Computed values

## clean Pt(111) surface, reaction MoO2Cl2 → MoO2Cl* + Cl* at a full inhibitor layer of ethanol (bound by EtOH → C2H5O* + ½ H2; 4.2 per nm²), less one molecule per cell,, 1.67 nm² cell, gas at 10 Pa
transition-state theory on rev-vdW-DF2//r2SCAN+rVV10 results
remark: not checked against measurements; a lower path may exist; from a constrained structure, not a true saddle; the top may be a constrained point on the way into the layer; with estimated vibrations
Arrhenius activation energy of the reaction from the adsorbed state (400 °C): 0.87 eV
log10 of the rate constant of the reaction from the adsorbed state in s⁻¹ (400 °C): 7.1
log10 of the reverse rate constant in s⁻¹ (400 °C): 6.7
log10 of the forward rate per site in s⁻¹, ignoring the reverse reaction (400 °C): -1.0

## a-SiO2 (4.1 OH/nm²), reaction [C2H3O2]* + Ru(tmm)(CO)3 → [C2H3O2]Ru(tmm)(CO)2* + CO (Ru(tmm)(CO)3 = tricarbonyl(trimethylenemethane)ruthenium) at a full inhibitor layer of acetic acid (bound by AcOH + OH* → C2H3O2* + H2O; 3.4 per nm²), 1.45 nm² cell, gas at 10 Pa
transition-state theory on rev-vdW-DF2//r2SCAN+rVV10 results
remark: not checked against measurements; an unconfirmed saddle; one patch of a glass that a learned potential made; the slab has a lower form; with estimated vibrations
Arrhenius activation energy of the reaction from the adsorbed state (250 °C): 1.78 eV
log10 of the rate constant of the reaction from the adsorbed state in s⁻¹ (250 °C): -5.3
log10 of the reverse rate constant in s⁻¹ (250 °C): 8.0
log10 of the reaction probability per collision (250 °C): -18.7

## bare Cu(111), reaction HfCp2Me2 → Hf(C5H5)2Me* + Me* (HfCp2Me2 = bis(cyclopentadienyl)dimethylhafnium), 0.88 nm² cell, gas at 10 Pa
transition-state theory on r2SCAN+rVV10 results
remark: this method missed its lab check on sticking probabilities; a lower path may exist; with estimated vibrations
Arrhenius activation energy of the reaction from the adsorbed state (250 °C): 0.76 eV
log10 of the prefactor of the reaction from the adsorbed state in s⁻¹ (250 °C): 11.5
log10 of the rate constant of the reaction from the adsorbed state in s⁻¹ (250 °C): 4.2
log10 of the reverse rate constant in s⁻¹ (250 °C): 4.6
log10 of the forward rate per site in s⁻¹, ignoring the reverse reaction (250 °C): -0.7

## amorphous Si3N4 with surface densities of 4.3 NH2 and 4.3 NH per nm², reaction Mo(CO)6 → Mo(CO)5* + CO at a full inhibitor layer of 2,2,6,6-tetramethyl-3,5-heptanedione (enol) (bound by Hthd + NH2* → C11H19O2* + NH3; 1.7 per nm²), less one molecule per cell,, 1.16 nm² cell, gas at 10 Pa
transition-state theory on rev-vdW-DF2//r2SCAN+rVV10 results
remark: not checked against measurements; its edge-sharing tetrahedra may be unusually reactive; one patch of a glass that a learned potential made; the reference layer relaxed to a lower form; the slab has a lower form; with estimated vibrations
Arrhenius activation energy of the reaction from the adsorbed state (250 °C): 1.26 eV
log10 of the rate constant of the reaction from the adsorbed state in s⁻¹ (250 °C): 0.0
log10 of the reverse rate constant in s⁻¹ (250 °C): 8.8
log10 of the reaction probability per collision (250 °C): -12.6

## amorphous Al2O3 with 7.2 OH per nm², reaction C3H9OSi* + H2 → C3H10OSi + H* at a full inhibitor layer of (diethylamino)trimethylsilane (bound by SiMe3(NEt2) + H* → SiC3H9* + C4H11N; 2.7 per nm²), 1.11 nm² cell, gas at 10 Pa
transition-state theory on rev-vdW-DF2//r2SCAN+rVV10 results
remark: r2SCAN+rVV10 missed its lab check on layers' densities and losses; one patch of a glass that a learned potential made; the slab has a lower form
Arrhenius activation energy of the reaction from the adsorbed state (250 °C): 1.67 eV
log10 of the rate constant of the reaction from the adsorbed state in s⁻¹ (250 °C): -5.9
log10 of the reverse rate constant in s⁻¹ (250 °C): 7.9
Arrhenius activation energy of desorption of the gaseous product (250 °C): 0.97 eV
log10 of the rate constant of desorption of the gaseous product in s⁻¹ (250 °C): 9.0
log10 of the reaction probability per collision (250 °C): -19.1

## hydroxylated monoclinic ZrO2(-111) facet bearing 4.5 bridging OH groups per square nanometer, reaction O-H* + Zr(NMe2)4 → O-Zr(NMe2)3* + HNMe2 (Zr(NMe2)4 = tetrakis(dimethylamido)zirconium) at a full inhibitor layer of acetic acid (bound by AcOH + OH* → C2H3O2* + H2O; 4.5 per nm²), less one molecule per cell,, 1.33 nm² cell, gas at 10 Pa
transition-state theory on optB88-vdW//r2SCAN+rVV10 results
remark: not checked against measurements; an unconfirmed saddle; with estimated vibrations
Arrhenius activation energy of the reaction from the adsorbed state (250 °C): 0.03 eV
log10 of the rate constant of the reaction from the adsorbed state in s⁻¹ (250 °C): 12.8
log10 of the reverse rate constant in s⁻¹ (250 °C): 12.4
log10 of the reaction probability per collision (250 °C): 0.0

## a-HfO2 (6.7 OH/nm²), reaction O-H* + Hf(NMe2)4 → O-Hf(NMe2)3* + HNMe2 (Hf(NMe2)4 = tetrakis(dimethylamido)hafnium) at a full inhibitor layer of trimethoxy(propyl)silane (bound by Si(nPr)(OMe)3 + H* → SiC5H13O2* + CH4O; 2.5 per nm²), 1.19 nm² cell, gas at 10 Pa
transition-state theory on ωB97M-V//r2SCAN+rVV10 results
remark: not checked against measurements; an unconfirmed saddle; one patch of a glass that a learned potential made; with estimated vibrations
Arrhenius activation energy of the reaction from the adsorbed state (250 °C): 2.33 eV
log10 of the rate constant of the reaction from the adsorbed state in s⁻¹ (250 °C): -12.6
log10 of the reverse rate constant in s⁻¹ (250 °C): 3.4
log10 of the reaction probability per collision (250 °C): -25.2

## amorphous WO3 with an OH density of 4.1 nm⁻², as a model of native W oxide, reaction O-H* + MoO2Cl2 → O-MoO2Cl* + HCl at a full inhibitor layer of (dimethylamino)trimethylsilane (bound by SiMe3(NMe2) + H* → SiC3H9* + C2H7N; 2.7 per nm²), 1.46 nm² cell, gas at 10 Pa
transition-state theory on HSE06-D3(BJ)//r2SCAN+rVV10 results
remark: not checked against measurements; from a constrained structure, not a true saddle; one patch of a glass that a learned potential made; the products lie above the transition state; with estimated vibrations
Arrhenius activation energy of the reaction from the adsorbed state (400 °C): 1.36 eV
log10 of the rate constant of the reaction from the adsorbed state in s⁻¹ (400 °C): 1.6
log10 of the reaction probability per collision (400 °C): -12.2